Calculated properties

[DFT (r2SCAN)] BaHfBi2 (R-3m), -2% biaxial strain in the (0001) plane: out-of-plane strain ε_⊥ for the (0001) orientation = 1.759 %
[hybrid DFT (HSE06)] LaInO3 (P63/mmc), +2.4% biaxial strain in the (0001) plane: out-of-plane strain ε_⊥ for the (0001) orientation = -2.675 %
[r2SCAN+D3(BJ)] YHBr2 (P63/mmc), +1.2% biaxial strain in the (0001) plane: out-of-plane strain ε_⊥ for the (0001) orientation = -0.553 %
[DFT (r2SCAN)] In3Al2PSb4 (No. 160), +3% biaxial strain parallel to (0001): out-of-plane strain ε_⊥ for the (0001) orientation = -1.555 %
[DFT (r2SCAN)] Li3MoO3F3 (No. 146), +2% biaxial strain parallel to (0001): out-of-plane strain ε_⊥ for the (0001) orientation = -0.951 %
[DFT (r2SCAN)] TiPdAl (No. 194), -1% biaxial strain parallel to (0001): out-of-plane strain ε_⊥ for the (0001) orientation = 1.283 %
[DFT (r2SCAN)] Zn3S2Te (No. 156), -1% biaxial strain parallel to (0001): out-of-plane strain ε_⊥ for the (0001) orientation = 0.607 %
[r2SCAN+D3(BJ)] GaAlTeS (No. 156), -0.8% biaxial strain parallel to (0001): out-of-plane strain ε_⊥ for the (0001) orientation = 0.570 %
[rVV10] GePTe3 (No. 148), -1.5% biaxial strain parallel to (0001): out-of-plane strain ε_⊥ for the (0001) orientation = 2.136 %
[DFT (r2SCAN)] PtCoO2 delafossite, -1.2% biaxial strain parallel to (0001): out-of-plane strain ε_⊥ for the (0001) orientation = 0.532 %
[DFT (r2SCAN)] Zr2N2Te (No. 194), -1% biaxial strain parallel to (0001): out-of-plane strain ε_⊥ for the (0001) orientation = 0.738 %
[hybrid DFT (HSE06)] ScInS2 (No. 166), -0.5% biaxial strain parallel to (0001): out-of-plane strain ε_⊥ for the (0001) orientation = 0.271 %
[HSE06+D3] BeS (P-3m1), -3% biaxial strain in the (0001) plane: out-of-plane strain ε_⊥ for the (0001) orientation = 0.602 %
[r2SCAN+rVV10] GeSb2Te4 (No. 160), -1% biaxial strain parallel to (0001): out-of-plane strain ε_⊥ for the (0001) orientation = 0.799 %
[r2SCAN+D3(BJ)] TiPtS3Se (P3m1), +0.8% biaxial strain in the (0001) plane: out-of-plane strain ε_⊥ for the (0001) orientation = -0.847 %
[DFT (r2SCAN)] Si2CGe (No. 156), +1.6% biaxial strain parallel to (0001): out-of-plane strain ε_⊥ for the (0001) orientation = -0.480 %
[DFT-PBEsol] AlBN2 (No. 160), +1% biaxial strain parallel to (0001): out-of-plane strain ε_⊥ for the (0001) orientation = -0.298 %
[hybrid DFT (HSE06)] InGa4P2As3 (No. 160), -2.4% biaxial strain parallel to (0001): out-of-plane strain ε_⊥ for the (0001) orientation = 1.137 %
[r2SCAN+D3(BJ)] InGaSSe (P3m1), -1.5% biaxial strain in the (0001) plane: out-of-plane strain ε_⊥ for the (0001) orientation = 1.389 %
[hybrid DFT (HSE06)] LiVTe2 (No. 194), -1% biaxial strain parallel to (0001): out-of-plane strain ε_⊥ for the (0001) orientation = 0.688 %
[DFT (r2SCAN)] InGaNAs (No. 160), -1% biaxial strain parallel to (0001): out-of-plane strain ε_⊥ for the (0001) orientation = 0.519 %
[hybrid DFT (HSE06)] Pb4CdSTe4 (No. 166), +1.6% biaxial strain parallel to (0001): out-of-plane strain ε_⊥ for the (0001) orientation = -1.679 %
[r2SCAN+rVV10] WMo3S6Te2 (No. 156), -1.2% biaxial strain parallel to (0001): out-of-plane strain ε_⊥ for the (0001) orientation = 0.534 %
[HSE06+D3] Ca2Al2Se5 (No. 164), +0.5% biaxial strain parallel to (0001): out-of-plane strain ε_⊥ for the (0001) orientation = -0.389 %
[DFT (r2SCAN)] Rh2Cu3 (No. 166), +0.5% biaxial strain parallel to (0001): out-of-plane strain ε_⊥ for the (0001) orientation = -0.381 %
[hybrid DFT (HSE06)] MgHgZn2Te4 (No. 156), -1% biaxial strain parallel to (0001): out-of-plane strain ε_⊥ for the (0001) orientation = 0.635 %
[DFT-PBEsol] GeSi7C2 (No. 160), -2% biaxial strain parallel to (0001): out-of-plane strain ε_⊥ for the (0001) orientation = 1.164 %
[DFT (r2SCAN)] GaBNSb (No. 156), +1.2% biaxial strain parallel to (0001): out-of-plane strain ε_⊥ for the (0001) orientation = -0.275 %
[DFT (r2SCAN)] SnGe (No. 166), -2% biaxial strain parallel to (0001): out-of-plane strain ε_⊥ for the (0001) orientation = 1.139 %
[DFT (r2SCAN)] Sn2SeS3 (No. 166), +1.2% biaxial strain parallel to (0001): out-of-plane strain ε_⊥ for the (0001) orientation = -0.526 %
[DFT (r2SCAN)] TaRhCo (No. 194), +3% biaxial strain parallel to (0001): out-of-plane strain ε_⊥ for the (0001) orientation = -1.800 %
[DFT (r2SCAN)] NaCaLaF6 (No. 143), -3% biaxial strain parallel to (0001): out-of-plane strain ε_⊥ for the (0001) orientation = 2.570 %